Calculated properties

## KTl2MnCl6 in P-1
r2SCAN+U+rVV10 results
effective density of states for holes at T = 300 K: 1.2e+20 cm^-3
VB1–VB2 splitting in the spin channel of the VBM: 0.06 eV
separation of the valence-band edges of the two spin channels: 0.09 eV

## orthorhombic KP<sub>5</sub> in Pmc2<sub>1</sub>, orthorhombic
r2SCAN+rVV10 results
m<sub>e</sub>*: 0.94 m_0

## monoclinic BiKO<sub>4</sub>Ti in P2<sub>1</sub>/c, monoclinic
DFT (r2SCAN) results
minimum Ti–O interatomic distance: 1.73 Å
minimum Bi–O interatomic distance: 2.21 Å
minimum K–O interatomic distance: 2.73 Å

## triclinic C<sub>15</sub>H<sub>13</sub>BrO<sub>4</sub> in P-1, triclinic
r2SCAN+rVV10 results
m*<sub>DOS</sub> (electrons): 6.1 m_0
effective density of states in the conduction band at 300 K: 3.8e+20 cm^-3
energy difference between the first and second conduction bands: 0.05 eV
m<sub>h</sub>*: 17 m_0
m<sub>h</sub>* (DOS): 9.7 m_0
effective density of states for holes at T = 300 K: 7.5e+20 cm^-3